Simulation summary

FeNi3 intermetallic (Cmmm) by PET-OMat-S (machine-learned potential) => E_f -0.04 eV atom⁻¹
NbReSSe3 (P3m1) by PET-MAD-S 1.6 (machine-learned potential) (remark: doubtful: it includes the strain energy of another functional's geometry) => E_f -0.59 eV atom⁻¹
ordered Ta0.5Nb0.5N (P-6m2) by GGA-PBEsol => E_f -1.30 eV atom⁻¹
ordered Ge0.5Sn2.5N4 (Pm) by SevenNet-0 (machine-learned potential) => E_f 0.21 eV atom⁻¹